{"compound": "Bi2MgO6", "space_group": "P-31m", "method": "DFT (r2SCAN)", "lattice thermal conductivity along a at 300 K by the Boltzmann equation in r2SCAN [W/(m K)]": 7.75, "lattice thermal conductivity along b at 300 K by the Boltzmann equation in r2SCAN [W/(m K)]": 7.75, "lattice thermal conductivity along c at 300 K by the Boltzmann equation in r2SCAN [W/(m K)]": 4.93, "free path beyond which half of the heat is carried at 300 K by the Boltzmann equation in r2SCAN [nm]": 33.5, "mean lattice thermal conductivity with one isotope of each element at 300 K by the Boltzmann equation in r2SCAN [W/(m K)]": 6.83, "share of the heat-carrying phonons' scattering that is by four-phonon collisions at 300 K by the Boltzmann equation in r2SCAN [%]": 6.4}
{"compound": "Cd₂O₆SbSc", "space_group": "R3", "method": "DFT (r2SCAN)", "calculated band gap [eV]": 2.64}
{"compound": "MgO₃Zn₂", "space_group": "Imm2", "method": "DFT (r2SCAN)", "shear modulus [GPa]": 44, "Young's modulus [GPa]": 120}
{"compound": "InLa₃Te₆", "space_group": "Cmc2₁", "method": "r²SCAN+rVV10", "density [g/cm³]": 5.88, "energy above competing phases [meV/atom]": 40, "cohesive energy [eV/atom]": 4.52}
{"compound": "CN₂Ti₆", "space_group": "P4₂/mnm", "method": "anisotropic Eliashberg theory in r²SCAN", "superconducting temperature by anisotropic Eliashberg theory in r2SCAN, with any correction for spin-orbit coupling [K]": 0.1}
{"compound": "Cr₃Mn₂O₁₂", "space_group": "P2₁/c", "method": "DFT (r2SCAN)", "energy of formation [eV per atom]": -1.85}
{"compound": "Ca3Sn2N2", "space_group": "P21/m", "method": "hybrid DFT (HSE06)", "net moment [μB per atom]": 0.00}
{"compound": "Al₃O₇SmSr", "space_group": "Cmm2", "method": "DFT (r2SCAN)", "volume [Å³ per atom]": 13.2}
{"compound": "BeO₂Zn", "space_group": "I4̄2d", "system": "temperature: 300, bands: hse06, carriers: electrons, doping: 18", "method": "strained cells' levels (r²SCAN, without spin-orbit coupling)", "electrons' deformation potential [eV]": 4.6}
{"compound": "CsCuSe₃Zr", "space_group": "Cmcm", "method": "DFT (r2SCAN)", "energy of formation [eV per atom]": -1.34}
{"compound": "BiO₆ScSr₂", "space_group": "P2₁/c", "method": "DD-r²SCANH with spin-orbit coupling", "calculated band gap [eV]": 4.57}
{"compound": "SrSnGeO5", "space_group": "C2/c", "system": "(100) surface", "method": "r²SCAN+rVV10", "ionization potential [eV]": 6.60}
{"compound": "B₂Ir₃U(101̄1) surface", "space_group": "P6/mmm", "method": "DFT (r2SCAN)", "work function [eV]": 4.06}
{"compound": "AsSeS", "space_group": "P21/c", "method": "r²SCAN+D4", "bulk modulus [GPa]": 15}
{"compound": "MgN₃Ta₂", "space_group": "P6₃/mcm", "method": "DFT (r2SCAN)", "energy of formation [eV per atom]": -1.40}
{"compound": "LaAgTe2", "space_group": "P3m1", "system": "(10-12) surface", "method": "DFT (r2SCAN)", "surface energy [J/m²]": 0.31}
{"compound": "Ti6C5", "space_group": "C2/m", "system": "element: C", "method": "r²SCAN, harmonic", "lowest optical phonon at Γ (negative if imaginary) by r2SCAN [cm⁻¹]": 260, "highest phonon at Γ without the LO shift by r2SCAN [cm⁻¹]": 725, "lowest phonon among the waves that double the cell (negative if imaginary) by r2SCAN [cm⁻¹]": 160, "most imaginary phonon (negative, or 0 if there is none) by r2SCAN [cm⁻¹]": 0, "top of the phonon spectrum by r2SCAN [cm⁻¹]": 725, "mean phonon frequency by r2SCAN [cm⁻¹]": 431}
{"compound": "NbI2Cl2", "space_group": "Immm", "method": "HSE06+D3", "net moment [μB per atom]": 0.00}
{"compound": "Cd₂SSe", "space_group": "R3m", "method": "derived from AMSET without the carriers' screening of phonons (r²SCAN's bands fitted to HSE06's, with spin-orbit coupling), and from the phonons' Boltzmann equation (r²SCAN+rVV10)", "peak figure of merit with electrons at 900 K for the lattice scaled from 300 K": 0.278}
{"compound": "Bi₄Ca₃(210) surface", "space_group": "Fdd2", "method": "DFT (r2SCAN)", "surface energy [J/m²]": 0.47}
{"compound": "S₂SeZn₃", "space_group": "Cc", "method": "hybrid DFT (HSE06)", "volume [Å³ per atom]": 21.0}
{"compound": "CrGe₂NaO₆ pyroxene", "method": "r²SCAN+U", "shear modulus [GPa]": 56, "Young's modulus [GPa]": 141}
{"compound": "γ-GeSe₄Sr₂", "method": "DFT (r2SCAN)", "lattice thermal conductivity in its best direction at 300 K by the Boltzmann equation in r2SCAN [W/(m K)]": 0.51}
{"compound": "ZnGa2GeN4", "space_group": "I-42m", "method": "DFT (r2SCAN)", "net moment [μB per atom]": 0.00}
{"compound": "BaIn", "space_group": "Cmcm", "method": "r²SCAN+rVV10", "bulk modulus [GPa]": 23}
{"compound": "Mg₅O₆V", "space_group": "C2/m", "method": "DFT (r2SCAN)", "bulk modulus [GPa]": 171}
{"compound": "cotunnite-type BaH₂", "method": "hybrid DFT (HSE06)", "calculated band gap [eV]": 3.83}
{"compound": "LaO₂₀Zr₉", "space_group": "P1", "method": "DFT (r2SCAN)", "remark": "the magnetic order is undecided", "largest atomic moment [μB]": 0.62, "magnetisation [T]": 0.03, "lead of parallel spins over the best other order [meV per magnetic atom]": 0.0}
{"compound": "ThSi2-type YSi2", "space_group": "I41/amd", "method": "r²SCAN, from the optical spectrum", "plasma energy of the free electrons [eV]": 5.70}
{"compound": "AlF₄Rb(101̄0) surface", "space_group": "P6̄2m", "method": "r²SCAN+rVV10", "surface energy [J/m²]": 0.47}
{"compound": "PbTeO3", "space_group": "P41", "system": "(100) surface", "method": "DFT (r2SCAN)", "ionization potential [eV]": 5.86}
{"compound": "Y6UO12", "space_group": "R-3", "method": "DFT (r2SCAN)", "bulk modulus [GPa]": 147}